Simulation summary

(0001)-oriented wurtzite Al₀.₇₅Y₀.₂₅N between short-circuited tantalum-terminated TaC(111) electrodes, t = 8 cation layers, cation-ordered alloy (minority species in zigzag chains), TaC (B1) strained to lattice-match the film, abrupt monodomain model, P directed away from this interface by r2SCAN+rVV10 (remark: not checked against measurements; the electrode is strained by up to 6.2%) -> distance from the film's outermost cations to the electrode's first plane 2.64 Å, buckling of the electrode's first plane 0.05 Å, Bader charge of the nearer half of the electrode 4.01 e/nm², mean Bader charge of the film's outermost N -2.13 e, greatest height of the film's N beyond its outermost cations 0.64 Å
interstitial O in amorphous In-Ga-Zn oxide (In:Ga:Zn = 2:3:1), at a site where it rests at charge 0 as a peroxide ion, with O bonded to Ga at 1.90 Å, In at 2.16 Å, and O bonded to Ga at 1.94 Å, Zn at 2.18 Å by HISS (remark: a learned potential made the glass; not checked against measurements, and a related check on crystals missed; one site in one model; includes a lasting rearrangement of the glass) -> transition level below conduction band (0/-2) 1.79 eV, transition level above valence band (0/-2) 1.77 eV
amorphous InZnO_x (In/Zn = 1/5), O atom (bonded to 1 In and 4 Zn; 2.50 Å from the defect) at an O vacancy holding one H (charge -1; as H on metal; the missing O was bonded to 4 Zn; nearest metals Zn at 1.7 Å, Zn at 1.8 Å, Zn at 1.9 Å, Zn at 2.1 Å and Zn at 3.2 Å) by HSE06 on r2SCAN geometries (remark: such values missed their lab check; a learned potential made the glass; it may ionize in a larger cell; metals trap two of the electrons, and in HSE06 such forms are almost never as stable as charge +1) -> quadrupole coupling C_Q of ¹⁷O -1.87 MHz
mixed adlayer of H₂S, SH and H on sphalerite-structure ZnS(110), formed by adsorbing one molecule per top-layer Zn and dissociating a third of the molecules, band of the S-H stretch of weakly hydrogen-bonded SH bonded to Si and Zn (one mode per cell) at the reacting site after the step S-H* + SiMe3(NMe2) → S-SiMe3* + HNMe2, 1.2 nm² per periodic cell by r2SCAN+rVV10 (remark: not checked against measurements; the product may have lower forms) -> infrared intensity (per cell, field normal to the surface) 3.8 km/mol
Re [P63/mmc], F trapped at a vacancy, vacancies in equilibrium, under 1 bar each of HF and H2, if no compound forms by RPBE on rescaled r2SCAN geometries (remark: not checked against measurements) -> log10 of the solubility in F atoms per host atom (100 °C) -67.1, log10 of the solubility in F atoms per host atom (400 °C) -39.2, log10 of the solubility in F atoms per host atom (800 °C) -26.1
SiO₂ on the (0001) and (000-1) surfaces of 4H-SiC, Si atom (bonded to 1 O at 1.66 Å and 2 C at 1.88 Å; 1.8 Å from the defect's centre; 0.9 Å into the 4H-SiC from the interface at the Si face (0001) of 4H-SiC) at a C vacancy (charge 0; 1.3 Å into the 4H-SiC from the interface at the Si face (0001) of 4H-SiC) in a stack by PBEsol ΔSCF on HSE06 geometries (remark: atoms' shifts narrowly missed their lab check; one small model of the interface; atoms move off their sites; the frozen core made Si's shifts 12% too large in test molecules) -> core-level Si 2p binding-energy shift (relative to the mean line inside the 4H-SiC without the defect) 0.36 eV, initial-state part of the Si 2p shift (relative to the mean line inside the 4H-SiC without the defect) 0.52 eV, final-state (screening) part of the Si 2p shift (relative to the mean line inside the 4H-SiC without the defect) -0.16 eV
a 5-atom Re cluster on bare TiC(100), lowest form found, unreacted with the surface by RPBE (remark: the same calculation in r2SCAN+rVV10 missed its lab check) -> binding energy per atom against isolated adatoms (positive if bound) 1.30 eV, energy to detach one atom as an isolated adatom 0.97 eV, energy per atom relative to the bulk metal 1.76 eV, binding energy per atom against free atoms (positive if bound) 5.28 eV, energy to split into adsorbed clusters of 3 and 2 atoms 3.54 eV
reaction SiH2Cl2* → SiH2Cl* + Cl* on Si-terminated PtSi(011) (axes b < a < c) precovered with 6.3 Cl per nm², slab cell with a surface area of 1.58 nm² by rev-vdW-DF2 (remark: this method missed its lab check on clean surfaces' barriers; the surface itself rearranges; the barrier may be too high, as the path starts above the reactants' lowest state; the layer rearranges into a higher form than its reference, and a lower one may exist) -> activation barrier from the adsorbed reactant 2.20 eV
cubic yttrium oxide [No. 206], Ca_Y center, 6-coordinate Y site, mean Y–O bond length 2.28 Å, spin-only moments 1 μB (charge 0) and 0 μB (charge -1) by r2SCAN (remark: the same atoms are lower as another defect; depends on the cell's size; such values missed their lab check) -> effective phonon energy (charge 0, along the 0/-1 configuration coordinate) 34 meV, relaxation energy (charge -1, from the geometry of charge 0) 0.31 eV, Huang Rhys factor (charge -1, from the geometry of charge 0) 4.4, effective phonon energy (charge -1, along the 0/-1 configuration coordinate) 42 meV, emission width at 0 K (electron capture at charge 0) 0.35 eV
4H-silicon carbide, (Be_Si–Fᵢ) defect complex, 4H polytype, charge 0, spin 1/2, on the hexagonal site of Si, about Cs symmetry, nucleus: Si with 4 C at 1.85 to 1.91 Å, 1.85 Å from the atom with the most spin, mean of 2 alike by HSE06 (remark: the isotropic part lacks core polarization) -> isotropic ²⁹Si hyperfine coupling a 30.1 MHz, axial ²⁹Si hyperfine coupling b (A∥ = a + 2b) 0.54 MHz
etch reaction of Si(SiH₃)₃-SiH₃ with NH₄⁺/F⁻ (silicon cluster model, Si-Si bond breaking, aqueous), extra explicit H2O: 3, etchant: 1 mol/L, preassociated, pathway: direct, no adduct by ωB97M-V/SMD//B3LYP-D4 (remark: this method missed its lab check; no saddle was found, so a constrained structure stands in for it) -> electronic energy of the first transition state relative to the separated reactants (Si-F forms and Si-Si breaks) 79.5 kJ/mol
a bilayer of MoSiGeN4 (N-Si-N-Mo-N-Ge-N from the bottom) on MoSi2N4 in AbBcBbA CaAbAaC stacking, sites lettered from the bottom, anions in capitals, strained to a common lattice by r2SCAN+rVV10 (remark: not checked against measurements) -> valence band maximum relative to the vacuum above (at Γ) -5.932 eV, share of the valence band maximum on layer 1 from the bottom 6 %, share of the valence band maximum on layer 2 from the bottom 94 %, conduction band minimum relative to the vacuum above (at K) -4.397 eV, share of the conduction band minimum on layer 1 from the bottom 100 %, share of the conduction band minimum on layer 2 from the bottom 0.00 %
amorphous GaZnO_x (Ga/Zn = 1/1), O atom (bonded to 4 Zn; 2.55 Å from the defect) at an O vacancy holding one H (charge -1; as H on metal; the missing O was bonded to 2 Ga and 2 Zn; nearest metals Ga at 1.1 Å, Ga at 1.7 Å, Zn at 2.3 Å, Zn at 2.4 Å and Zn at 3.5 Å) by HSE06 on r2SCAN geometries (remark: such values missed their lab check; a learned potential made the glass; metals trap two of the electrons) -> quadrupole coupling C_Q of ¹⁷O -3.45 MHz
iridium oxide [No. 136], solute Ca atoms, rich limits from the elemental reference phases or the onset of spontaneous vacancy formation, neglecting secondary compound phases by r2SCAN (remark: this method missed its lab check; this route is in doubt) -> equilibrium activation energy of diffusion by Ir vacancies, from its most stable site (Ir-rich) 8.52 eV, equilibrium activation energy of diffusion by Ir vacancies, from its most stable site (O-rich) 5.66 eV
single Ir atom adsorbed on the Ag(111) surface at a biaxial tensile strain of 3% by r2SCAN+rVV10 (remark: functionals disagree on its spin) -> distance to the nearest Ag atom (at its lowest site) 2.62 Å, height above the clean surface's outermost atom (at its lowest site) 1.84 Å, Bader charge (at its lowest site) -0.26 e, magnitude of its Hirshfeld spin moment (at its lowest site) 1.66 μB, energy in the hcp hollow less that in the fcc hollow 0.005 eV
(CH₃)₃CNH₂* → CH₃C(CH₂)(CH₃)NH₂* + H* on Ru(0001) precovered with 1.3 dmbd nm⁻², 1.59 nm² cell, dmbd: 2,3-dimethylbutadiene by r2SCAN+rVV10//rev-vdW-DF2 (remark: the same calculation in rev-vdW-DF2 missed its lab check on clean surfaces' barriers) -> activation barrier from the adsorbed reactant 0.60 eV